First-principles data

When the SnAlTi₆O(014) surface [Pmn2₁] is calculated with DFT-r2SCAN, the surface energy per unit area is 1.76 J m-2.
We ran DFT-r2SCAN on the MoZnSi₂N₄Cl₂(010) surface [Pc] and found that its surface energy per unit area is 0.03 J m-2.
When the (210) surface of CoCuZnGa [F-43m] is calculated with DFT-r2SCAN, the surface energy per unit area is 1.58 J m-2.
When the SnBa₃S₅(011) surface [Pnma] is calculated with DFT-r2SCAN, the surface energy per unit area is 0.34 J m-2.